## LiPdH in P4/mmm
SCAN results
mean density of states in a window of roughly ±0.4 eV centred on EF: 0.131 states/eV per atom